{"compound": "Ba3SnF2", "space_group": "#63", "system": "at a pressure of 1 GPa", "method": "rVV10", "calculated VBM–CBM gap [eV]": 0.71}
{"compound": "InS", "space_group": "#58", "method": "TASK", "calculated VBM–CBM gap [eV]": 2.66, "measured": "band gap = 2.07 eV (β, orthorhombic, indirect)"}
{"compound": "NiWP2", "space_group": "#194", "method": "hybrid DFT (HSE06)", "calculated VBM–CBM gap [eV]": 0.00}
{"compound": "PtGe", "space_group": "#194", "method": "LAK", "calculated VBM–CBM gap [eV]": 0.00, "measured": "PtGe (phase not stated): band gap = 0 eV (a metal, no gap)"}
{"compound": "Sc6PAs5", "space_group": "#12", "method": "DFT (r2SCAN)", "calculated VBM–CBM gap [eV]": 0.00}
{"compound": "InGeTe3", "space_group": "#148", "system": "-1.5% (0001) biaxial strain", "method": "DFT-LDA", "calculated VBM–CBM gap [eV]": 0.52}
{"compound": "graphite (C)", "space_group": "#194", "system": "ε_[1-100] = +1.5%, uniaxial", "method": "HISS", "calculated VBM–CBM gap [eV]": 0.00, "measured": "unstrained C (graphite, P63/mmc): band gap = 0.0 eV (0 K)"}
{"compound": "cubic ScB12", "method": "hybrid DFT (HSE06)", "calculated VBM–CBM gap [eV]": 0.00, "measured": "ScB12 (phase not stated): band gap = 0 eV (a metal, no gap)"}
{"compound": "FeNb2S6", "space_group": "Cc", "method": "HISS", "remark": "doubtful", "calculated VBM–CBM gap [eV]": 0.39}
{"compound": "LaPtPb2Si", "space_group": "I4mm", "system": "+2.4% uniaxial strain along [110]", "method": "HSE12", "calculated VBM–CBM gap [eV]": 0.00}
{"compound": "Y7LuC3N", "space_group": "R3m", "system": "at 1.5 GPa", "method": "hybrid DFT (HSE06)", "calculated VBM–CBM gap [eV]": 0.00}
{"compound": "Hf5MnRh4", "space_group": "#123", "method": "hybrid DFT (HSE06)", "calculated VBM–CBM gap [eV]": 0.00}
{"compound": "ScFe4Ga", "space_group": "#216", "system": "noncoplanar tetrahedral spin state", "method": "WC", "calculated VBM–CBM gap [eV]": 0.00}
{"compound": "NaCaSb", "space_group": "#216", "method": "r2SCAN50", "calculated VBM–CBM gap [eV]": 4.10}
{"compound": "C2N4O4Te3", "space_group": "C2/c", "system": "at 1.5 GPa", "method": "DFT (r2SCAN)", "calculated VBM–CBM gap [eV]": 0.66}
{"compound": "LiCdSeH", "space_group": "R-3m", "method": "PBEsol0", "calculated VBM–CBM gap [eV]": 3.43}
{"compound": "Sr2CaBi2", "space_group": "#36", "method": "B3LYP", "calculated VBM–CBM gap [eV]": 1.27}
{"compound": "SnPtS4", "space_group": "#115", "method": "DFT (PBEsol)", "calculated VBM–CBM gap [eV]": 1.30}
{"compound": "ZrAu4", "space_group": "#87", "system": "-1% (001) biaxial strain", "method": "optB86b-vdW", "calculated VBM–CBM gap [eV]": 0.00}
{"compound": "C20H14S2", "space_group": "#14", "system": "at a pressure of 1 GPa", "method": "SCC-DFTB+LJ (tight binding)", "calculated VBM–CBM gap [eV]": 1.69}
{"compound": "Li4Ba2SrCaP4", "space_group": "#12", "system": "ε_[100] = +1.5%, uniaxial", "method": "TASK", "calculated VBM–CBM gap [eV]": 2.01}
{"compound": "WTi3S7Te", "space_group": "#6", "method": "rev-vdW-DF2", "calculated VBM–CBM gap [eV]": 0.00}
{"compound": "Y4Hf3Zr3O18", "space_group": "#8", "method": "GW (G0W0@r2SCAN)", "calculated VBM–CBM gap [eV]": 4.48}
{"compound": "MnFe6", "space_group": "#12", "method": "DFT (PBEsol)", "remark": "not the ground state; doubtful", "calculated VBM–CBM gap [eV]": 0.00}
{"compound": "ZrAg2Ga", "space_group": "#225", "method": "HSEsol", "calculated VBM–CBM gap [eV]": 0.00}
{"compound": "TeSe2", "space_group": "#164", "method": "HSE06+D3(BJ)", "remark": "doubtful: the gap is so narrow that the bands may be crossed or inverted", "calculated VBM–CBM gap [eV]": 0.09}
{"compound": "Ga2ScB3N6", "space_group": "#189", "method": "M06", "calculated VBM–CBM gap [eV]": 3.03}
{"compound": "Li7Ni3", "space_group": "C2/m", "system": "on the lattice of Pd7Ni3", "method": "DFT (r2SCAN)", "calculated VBM–CBM gap [eV]": 0.00}
{"compound": "KAgF2", "space_group": "#51", "method": "HSE12s", "calculated VBM–CBM gap [eV]": 3.47}
{"compound": "InGaSSe", "space_group": "R3m", "system": "-1.6% biaxial strain in the (0001) plane", "method": "evGW@r2SCAN", "calculated VBM–CBM gap [eV]": 2.27}
{"compound": "Ge3AsO4F3", "space_group": "#146", "system": "at a pressure of 2 GPa", "method": "DFT (PBEsol)", "calculated VBM–CBM gap [eV]": 3.43}
{"compound": "Ba3SiS4O", "space_group": "#160", "system": "at a pressure of 0.5 GPa", "method": "PBEsol+SOC", "calculated VBM–CBM gap [eV]": 2.76}